NaLiTa2O6 (space group R3), 1 + 1 superlattice / HSE06 hybrid DFT / heat of formation -2.75 eV atom⁻¹
C2GaInV4 (space group P-3m1, no. 164), 2 + 2 superlattice / SCAN+rVV10 (remark: doubtful: it includes the strain energy of another functional's geometry) / heat of formation -0.53 eV atom⁻¹
C2GeSi2Sn (space group Pmm2, no. 25), 2 + 2 superlattice / r2SCAN meta-GGA / heat of formation 0.49 eV atom⁻¹
CaCl3Na (space group R3c, no. 161) / DFT (PBEsol) / heat of formation -2.20 eV atom⁻¹
LuNiAl2 (space group Cmcm) / SevenNet-l3i5 (machine-learned potential) / heat of formation -0.67 eV atom⁻¹
Ge2Po2STe (space group P-1, no. 2), 2 + 2 superlattice / rev-vdW-DF2 / heat of formation -0.05 eV atom⁻¹
TaNbCo (space group P4/nbm), 2 + 2 superlattice / HSE06 hybrid DFT (remark: doubtful: it includes the strain energy of another functional's geometry) / heat of formation -0.01 eV atom⁻¹
Ge2NbRu3V (space group R3m, no. 160), 2 + 2 superlattice / PET-OMat-S (machine-learned potential) / heat of formation -0.32 eV atom⁻¹
CsFrH2Pt (space group P4/nmm, no. 129), 4 + 4 superlattice / HSE06 hybrid DFT / heat of formation -0.33 eV atom⁻¹
InPtSi (space group P4/nmm, no. 129) / r2SCAN meta-GGA / heat of formation -0.53 eV atom⁻¹
CoCu2IrPt2 (space group C2/m, no. 12), 1 + 1 superlattice / DFT (PBEsol) / heat of formation 0.01 eV atom⁻¹
W2IrPt (space group Pmm2), 3 + 3 superlattice / r2SCAN meta-GGA / heat of formation -0.28 eV atom⁻¹
Co2TaTi (space group P4/mmm, no. 123), 1 + 1 superlattice / MACE-MPA-0 (machine-learned potential) / heat of formation -0.24 eV atom⁻¹
cubic perovskite NbO3Sr (space group Pm-3m, no. 221) / MACE-MPA-0 (machine-learned potential) / heat of formation -2.91 eV atom⁻¹
Co2MoNb2Ti2W (space group P4mm, no. 99), 1 + 1 superlattice / r2SCAN-L (remark: doubtful: it includes the strain energy of another functional's geometry) / heat of formation -0.11 eV atom⁻¹
FeNi2W (space group P4/mmm, no. 123) / TPSS (remark: doubtful: it includes the strain energy of another functional's geometry) / heat of formation 0.00 eV atom⁻¹
SnZr3 (space group P6_3/mmc, no. 194) / r2SCAN meta-GGA / heat of formation -0.39 eV atom⁻¹
O4VW (space group Pmn2_1, no. 31), 2 + 2 superlattice / HSE06 hybrid DFT (remark: doubtful: it includes the strain energy of another functional's geometry) / heat of formation -2.13 eV atom⁻¹
zinc blende CoN / r2SCAN meta-GGA (remark: doubtful) / heat of formation 0.08 eV atom⁻¹
NbS2Se2Ta (space group Pm, no. 6), 2 + 2 superlattice / r2SCAN+rVV10 (remark: doubtful: it includes the strain energy of another functional's geometry) / heat of formation -1.09 eV atom⁻¹
BiMnNi6 (space group Fm-3m, no. 225), 1 + 1 superlattice / DFT-LDA / heat of formation 0.12 eV atom⁻¹
NbS2 (space group R-3m) / r2SCAN meta-GGA (remark: doubtful: it includes the strain energy of another functional's geometry) / heat of formation -1.13 eV atom⁻¹; vs experimental value: NbS2 (phase not stated): formation enthalpy = -356 kJ/mol (298.15 K)
Ag2AuIn (space group P3m1, no. 156) / DFT (PBEsol) / heat of formation -0.01 eV atom⁻¹
Au4Pd (space group Immm, no. 71) / DFT (PBEsol) / heat of formation -0.06 eV atom⁻¹
As2GaH2InRb2 (space group P3m1, no. 156), 3 + 3 superlattice / PET-OMAD-S (machine-learned potential) / heat of formation -0.35 eV atom⁻¹
MnFe3 (space group P4/mmm) / DFT-LDA (remark: doubtful: it includes the strain energy of another functional's geometry) / heat of formation 0.07 eV atom⁻¹
cubic CaSiO3 perovskite (space group Pm-3m) / RPA@r2SCAN / heat of formation -3.12 eV atom⁻¹; vs experimental value: CaSiO3 (phase not stated): formation enthalpy = -378.6 kcal/mol (298 K)
La2CoNi (space group P-6m2), 4 + 4 superlattice / DFT (PBEsol) / heat of formation -0.17 eV atom⁻¹
Co2PtGa3 (space group P4/mmm) / r2SCAN-L (remark: doubtful: it includes the strain energy of another functional's geometry) / heat of formation -0.30 eV atom⁻¹
HfNbSSeTe2 (space group P3m1, no. 156), 1 + 1 superlattice / rVV10 / heat of formation -0.84 eV atom⁻¹
CaHfSb2 (space group R-3m, no. 166) / r2SCAN meta-GGA / heat of formation -0.90 eV atom⁻¹
W2CoIr (space group Pmma), 1 + 1 superlattice / OFR2 (remark: doubtful: it includes the strain energy of another functional's geometry) / heat of formation -0.08 eV atom⁻¹